Computed values

Formula & Space group & Functional & Static index of refraction (electronic only) & Optical permittivity ε_opt & Real part of the complex refractive index at 589 nm & Zero-frequency electronic birefringence Δn(0) & 589 nm birefringence & ν_d \\
\hline
C₂H₈N₆NiS₂ & No. 14 & r2SCAN+rVV10 shifted to the HSE06 gap & 1.89 & 3.59 & 1.94 & 0.265 & 0.288 & 29 \\